DFT results

Cu3Au-type PdCu3, DFT-r2SCAN optimised crystal structure | HSE | Sharvin conductance per unit area through the (001) plane 0.822 ×10¹⁵ S/m² | Sharvin conductance per unit area through the (110) plane 0.885 ×10¹⁵ S/m² | Sharvin conductance per unit area through the (111) plane 0.884 ×10¹⁵ S/m²
LuPdGa2 [Cmcm], DFT-r2SCAN optimised structure, a0 < c0 < b0 | LAK | Sharvin conductance per unit area through the (001) plane 0.476 ×10¹⁵ S/m² | Sharvin conductance per unit area through the (100) plane 0.531 ×10¹⁵ S/m² | Sharvin conductance per unit area through the (010) plane 0.443 ×10¹⁵ S/m² | Sharvin conductance per unit area through the (110) plane 0.516 ×10¹⁵ S/m² | Sharvin conductance per unit area through the (101) plane 0.524 ×10¹⁵ S/m² | Sharvin conductance per unit area through the (011) plane 0.489 ×10¹⁵ S/m²
ZrSiTe [P4/nmm], DFT-r2SCAN optimised crystal structure | r²SCAN (remark: without dispersion, so weakly bound layers or chains may lie too far apart) | Sharvin conductance per unit area through the (001) plane 0.0745 ×10¹⁵ S/m² | Sharvin conductance per unit area through the (100) plane 0.324 ×10¹⁵ S/m² | Sharvin conductance per unit area through the (110) plane 0.305 ×10¹⁵ S/m² | Sharvin conductance per unit area through the (101) plane 0.308 ×10¹⁵ S/m² | Sharvin conductance per unit area through the (111) plane 0.296 ×10¹⁵ S/m²
Zr5CuSn3 [P6_3/mcm], DFT-r2SCAN optimised crystal structure | HSE | Sharvin conductance per unit area through the (0001) plane 0.507 ×10¹⁵ S/m² | Sharvin conductance per unit area through the (10-10) plane 0.258 ×10¹⁵ S/m² | Sharvin conductance per unit area through the (11-20) plane 0.258 ×10¹⁵ S/m² | Sharvin conductance per unit area through the (10-11) plane 0.442 ×10¹⁵ S/m²
Sc2Pt3Si2 [Pbam], r2SCAN-optimized geometry with lattice parameters c < a < b | HSE | Sharvin conductance per unit area through the (001) plane 0.131 ×10¹⁵ S/m² | Sharvin conductance per unit area through the (100) plane 0.0660 ×10¹⁵ S/m² | Sharvin conductance per unit area through the (010) plane 0.0975 ×10¹⁵ S/m² | Sharvin conductance per unit area through the (110) plane 0.0794 ×10¹⁵ S/m² | Sharvin conductance per unit area through the (101) plane 0.117 ×10¹⁵ S/m² | Sharvin conductance per unit area through the (011) plane 0.129 ×10¹⁵ S/m²
ThCr2Si2-type SrCo2Si2, DFT-r2SCAN optimised crystal structure | r2SCAN+SOC | Sharvin conductance per unit area through the (001) plane 0.383 ×10¹⁵ S/m² | Sharvin conductance per unit area through the (100) plane 0.347 ×10¹⁵ S/m² | Sharvin conductance per unit area through the (110) plane 0.352 ×10¹⁵ S/m² | Sharvin conductance per unit area through the (101) plane 0.373 ×10¹⁵ S/m² | Sharvin conductance per unit area through the (111) plane 0.360 ×10¹⁵ S/m²
W2CoB2 [Immm] | RPBE (remark: not checked against measurements) | Sharvin conductance per unit area through the (001) plane 0.532 ×10¹⁵ S/m² | Sharvin conductance per unit area through the (100) plane 0.691 ×10¹⁵ S/m² | Sharvin conductance per unit area through the (010) plane 0.781 ×10¹⁵ S/m² | Sharvin conductance per unit area through the (110) plane 0.711 ×10¹⁵ S/m² | Sharvin conductance per unit area through the (101) plane 0.666 ×10¹⁵ S/m² | Sharvin conductance per unit area through the (011) plane 0.720 ×10¹⁵ S/m²
Zr5GaSn3 [P63/mcm], r2SCAN structure | GGA-PBEsol | Sharvin conductance per unit area through the (0001) plane 0.485 ×10¹⁵ S/m² | Sharvin conductance per unit area through the (10-10) plane 0.234 ×10¹⁵ S/m² | Sharvin conductance per unit area through the (11-20) plane 0.236 ×10¹⁵ S/m² | Sharvin conductance per unit area through the (10-11) plane 0.421 ×10¹⁵ S/m²
CsHgBr3 [Pm-3m], DFT-r2SCAN optimised crystal structure | HSE (remark: without dispersion, so weakly bound layers or chains may lie too far apart; its Fermi surface is small, so slight doping could change this greatly) | Sharvin conductance per unit area through the (001) plane 0.0219 ×10¹⁵ S/m² | Sharvin conductance per unit area through the (110) plane 0.0244 ×10¹⁵ S/m² | Sharvin conductance per unit area through the (111) plane 0.0247 ×10¹⁵ S/m²
SrPd2Si2 [I4/mmm], r2SCAN structure | LAK | Sharvin conductance per unit area through the (001) plane 0.631 ×10¹⁵ S/m² | Sharvin conductance per unit area through the (100) plane 0.687 ×10¹⁵ S/m² | Sharvin conductance per unit area through the (110) plane 0.663 ×10¹⁵ S/m² | Sharvin conductance per unit area through the (101) plane 0.691 ×10¹⁵ S/m² | Sharvin conductance per unit area through the (111) plane 0.678 ×10¹⁵ S/m²
K [Cmcm], r2SCAN-optimized geometry with lattice parameters a < b < c | GGA-PBEsol (remark: in the main functional it relaxed into a higher symmetry) | Sharvin conductance per unit area through the (111) plane 0.326 ×10¹⁵ S/m²
SrAu2Al2 [P4/nmm], DFT-r2SCAN optimised crystal structure | GGA-PBEsol | Sharvin conductance per unit area through the (001) plane 0.294 ×10¹⁵ S/m² | Sharvin conductance per unit area through the (100) plane 0.635 ×10¹⁵ S/m² | Sharvin conductance per unit area through the (110) plane 0.605 ×10¹⁵ S/m² | Sharvin conductance per unit area through the (101) plane 0.608 ×10¹⁵ S/m² | Sharvin conductance per unit area through the (111) plane 0.592 ×10¹⁵ S/m²
L12 ZrRh3 [Pm-3m] | HSE (remark: not checked against measurements) | Sharvin conductance per unit area through the (001) plane 0.881 ×10¹⁵ S/m² | Sharvin conductance per unit area through the (110) plane 0.928 ×10¹⁵ S/m² | Sharvin conductance per unit area through the (111) plane 0.968 ×10¹⁵ S/m² | ballistic conductance per area, mean over all planes 0.935 ×10¹⁵ S/m²
B2 ScRu [Pm-3m], r2SCAN structure | GGA-PBEsol | Sharvin conductance per unit area through the (001) plane 1.10 ×10¹⁵ S/m² | Sharvin conductance per unit area through the (110) plane 1.23 ×10¹⁵ S/m² | Sharvin conductance per unit area through the (111) plane 1.27 ×10¹⁵ S/m²
ThCr2Si2-type SrPd2Sb2 [I4/mmm], r2SCAN structure | GGA-PBEsol | Sharvin conductance per unit area through the (001) plane 0.578 ×10¹⁵ S/m² | Sharvin conductance per unit area through the (100) plane 0.433 ×10¹⁵ S/m² | Sharvin conductance per unit area through the (110) plane 0.427 ×10¹⁵ S/m² | Sharvin conductance per unit area through the (101) plane 0.460 ×10¹⁵ S/m² | Sharvin conductance per unit area through the (111) plane 0.444 ×10¹⁵ S/m²
Ni3Sn-type MoRh3 | GGA-PBEsol (remark: not checked against measurements) | Sharvin conductance per unit area through the (0001) plane 0.861 ×10¹⁵ S/m² | Sharvin conductance per unit area through the (10-10) plane 0.766 ×10¹⁵ S/m² | Sharvin conductance per unit area through the (11-20) plane 0.772 ×10¹⁵ S/m² | Sharvin conductance per unit area through the (10-11) plane 0.893 ×10¹⁵ S/m² | ballistic conductance per area, mean over all planes 0.847 ×10¹⁵ S/m²
Sc3MgRu2 [P4/mmm], DFT-r2SCAN optimised crystal structure | LAK | Sharvin conductance per unit area through the (001) plane 0.517 ×10¹⁵ S/m² | Sharvin conductance per unit area through the (100) plane 0.522 ×10¹⁵ S/m² | Sharvin conductance per unit area through the (110) plane 0.591 ×10¹⁵ S/m² | Sharvin conductance per unit area through the (101) plane 0.561 ×10¹⁵ S/m² | Sharvin conductance per unit area through the (111) plane 0.602 ×10¹⁵ S/m²
AuCu3-type ScIn3, DFT-r2SCAN optimised crystal structure | r2SCAN+SOC | Sharvin conductance per unit area through the (001) plane 0.670 ×10¹⁵ S/m² | Sharvin conductance per unit area through the (110) plane 0.666 ×10¹⁵ S/m² | Sharvin conductance per unit area through the (111) plane 0.654 ×10¹⁵ S/m²
Lu3Ge4 [Cmcm], r2SCAN structure, axes a < b < c | HSE | Sharvin conductance per unit area through the (111) plane 0.307 ×10¹⁵ S/m²
LuPd2Si2 [I4/mmm] | r²SCAN (remark: not checked against measurements) | Sharvin conductance per unit area through the (001) plane 0.838 ×10¹⁵ S/m² | Sharvin conductance per unit area through the (100) plane 0.582 ×10¹⁵ S/m² | Sharvin conductance per unit area through the (110) plane 0.556 ×10¹⁵ S/m² | Sharvin conductance per unit area through the (101) plane 0.636 ×10¹⁵ S/m² | Sharvin conductance per unit area through the (111) plane 0.580 ×10¹⁵ S/m² | ballistic conductance per area, mean over all planes 0.680 ×10¹⁵ S/m²
Au2InGa2 [P6_3/mmc], DFT-r2SCAN optimised crystal structure | r²SCAN | Sharvin conductance per unit area through the (0001) plane 0.481 ×10¹⁵ S/m² | Sharvin conductance per unit area through the (10-10) plane 0.678 ×10¹⁵ S/m² | Sharvin conductance per unit area through the (11-20) plane 0.690 ×10¹⁵ S/m² | Sharvin conductance per unit area through the (10-11) plane 0.667 ×10¹⁵ S/m²
CsCl-type RuGa | TASK (remark: not checked against measurements) | Sharvin conductance per unit area through the (001) plane 1.23 ×10¹⁵ S/m² | Sharvin conductance per unit area through the (110) plane 1.30 ×10¹⁵ S/m² | Sharvin conductance per unit area through the (111) plane 1.30 ×10¹⁵ S/m² | ballistic conductance per area, mean over all planes 1.28 ×10¹⁵ S/m²
LaRuGe3 [I4mm], DFT-r2SCAN optimised crystal structure | r2SCAN+SOC | Sharvin conductance per unit area through the (001) plane 0.502 ×10¹⁵ S/m² | Sharvin conductance per unit area through the (100) plane 0.340 ×10¹⁵ S/m² | Sharvin conductance per unit area through the (110) plane 0.333 ×10¹⁵ S/m² | Sharvin conductance per unit area through the (101) plane 0.381 ×10¹⁵ S/m² | Sharvin conductance per unit area through the (111) plane 0.357 ×10¹⁵ S/m²
CaCu5-type YCu5, DFT-r2SCAN optimised crystal structure | r²SCAN | Sharvin conductance per unit area through the (0001) plane 0.982 ×10¹⁵ S/m² | Sharvin conductance per unit area through the (10-10) plane 0.597 ×10¹⁵ S/m² | Sharvin conductance per unit area through the (11-20) plane 0.629 ×10¹⁵ S/m² | Sharvin conductance per unit area through the (10-11) plane 0.889 ×10¹⁵ S/m²
hexagonal NbB2, DFT-r2SCAN optimised crystal structure | GGA-PBEsol | Sharvin conductance per unit area through the (0001) plane 1.26 ×10¹⁵ S/m² | Sharvin conductance per unit area through the (10-10) plane 1.24 ×10¹⁵ S/m² | Sharvin conductance per unit area through the (11-20) plane 1.25 ×10¹⁵ S/m² | Sharvin conductance per unit area through the (10-11) plane 1.24 ×10¹⁵ S/m²
Heusler Ni2ZrAl, DFT-r2SCAN optimised crystal structure | HSE (remark: the lattice has imaginary phonons at 295 K in one or more functionals) | Sharvin conductance per unit area through the (001) plane 0.675 ×10¹⁵ S/m² | Sharvin conductance per unit area through the (110) plane 0.749 ×10¹⁵ S/m² | Sharvin conductance per unit area through the (111) plane 0.805 ×10¹⁵ S/m²
ScRhSi2 [Pnma], r2SCAN structure, axes b < a < c | LAK | Sharvin conductance per unit area through the (111) plane 0.243 ×10¹⁵ S/m²
Lu7Te [Cmcm], r2SCAN-optimized geometry with lattice parameters a < b < c | HSE (remark: a lower, magnetic state may exist) | Sharvin conductance per unit area through the (001) plane 0.147 ×10¹⁵ S/m² | Sharvin conductance per unit area through the (100) plane 0.474 ×10¹⁵ S/m² | Sharvin conductance per unit area through the (010) plane 0.144 ×10¹⁵ S/m² | Sharvin conductance per unit area through the (110) plane 0.455 ×10¹⁵ S/m² | Sharvin conductance per unit area through the (101) plane 0.466 ×10¹⁵ S/m² | Sharvin conductance per unit area through the (011) plane 0.149 ×10¹⁵ S/m²
fluorite-type CoSi2 [Fm-3m] | r2SCAN+SOC (remark: not checked against measurements) | Sharvin conductance per unit area through the (001) plane 0.788 ×10¹⁵ S/m² | Sharvin conductance per unit area through the (110) plane 0.797 ×10¹⁵ S/m² | Sharvin conductance per unit area through the (111) plane 0.824 ×10¹⁵ S/m² | ballistic conductance per area, mean over all planes 0.802 ×10¹⁵ S/m²
Li2Ga [Cmcm], r2SCAN-optimized geometry with lattice parameters c < a < b | r²SCAN | Sharvin conductance per unit area through the (001) plane 0.560 ×10¹⁵ S/m² | Sharvin conductance per unit area through the (100) plane 0.457 ×10¹⁵ S/m² | Sharvin conductance per unit area through the (010) plane 0.353 ×10¹⁵ S/m² | Sharvin conductance per unit area through the (110) plane 0.451 ×10¹⁵ S/m² | Sharvin conductance per unit area through the (101) plane 0.499 ×10¹⁵ S/m² | Sharvin conductance per unit area through the (011) plane 0.566 ×10¹⁵ S/m²
RhGe4 [P3_121], DFT-r2SCAN optimised crystal structure | LAK | Sharvin conductance per unit area through the (0001) plane 0.288 ×10¹⁵ S/m² | Sharvin conductance per unit area through the (10-10) plane 0.161 ×10¹⁵ S/m² | Sharvin conductance per unit area through the (11-20) plane 0.159 ×10¹⁵ S/m² | Sharvin conductance per unit area through the (10-11) plane 0.212 ×10¹⁵ S/m²
SrPdGe3 [I4mm], DFT-r2SCAN optimised crystal structure | HSE | Sharvin conductance per unit area through the (001) plane 0.378 ×10¹⁵ S/m² | Sharvin conductance per unit area through the (100) plane 0.527 ×10¹⁵ S/m² | Sharvin conductance per unit area through the (110) plane 0.527 ×10¹⁵ S/m² | Sharvin conductance per unit area through the (101) plane 0.513 ×10¹⁵ S/m² | Sharvin conductance per unit area through the (111) plane 0.518 ×10¹⁵ S/m²